Computed values

formula & symmetry & case & method & remark & result \\
\hline
(010) ordered Hg$_{0.5}$Zn$_{0.5}$S surface & Cm & t$_{film}$ = 5.9 Å & HSE06 & - & calculated smallest direct gap 2.432 eV \\
fergusonite LuNbO$_4$ & - & Na replacing Nb, substituted fraction x = 1/4 & rev-vdW-DF2 & doubtful & calculated max. energy gap near E$_F$ 2.687 eV \\
LaYRuCu & F$\bar{4}$3m & - & PBEsol & - & E$_f$ -0.2 eV atom⁻¹ \\
HfTaSSe3 & P3m1 & Br substituting for S, 1 in 4 & rVV10 & - & substitution energy E$_{sub}$ -0.4 eV \\
CsVMo$_2$O$_8$ & P$\bar{3}$m1 & - & LDA & - & largest on-site spin moment 1.742 μ_B \\
ordered Hf$_{0.8}$Zr$_{0.2}$S$_{0.2}$Se$_{1.8}$ & P3m1 & neutral Se-site vacancy (site 3 of 9), 45-atom supercell & r²SCAN+D3(BJ) & - & mean outward relaxation of the nearest neighbours around the defect 0.330 Å; maximum change in position of a host atom 0.352 Å \\
ordered Mg$_{0.2}$Cd$_{0.8}$S$_{0.6}$Se$_{0.4}$ & Cm & Mn replacing Cd (next to 4 Se), substituted fraction x = 1/12 & HSE06 & - & calculated max. energy gap near E$_F$ 1.613 eV; calculated E$_{LUMO}$ − E$_{HOMO}$ 1.613 eV; net spin magnetic moment per cell 5 μ_B; largest on-site spin moment 4.499 μ_B \\
Hf$_4$Ru$_3$Ir & I4/mmm & - & r2SCAN & - & cell length a 4.590 Å; c lattice constant 12.88 Å; ρ$_{calc}$ 14.80 g cm⁻³; average nearest-neighbour interatomic distance 2.801 Å; smallest interatomic separation 2.798 Å \\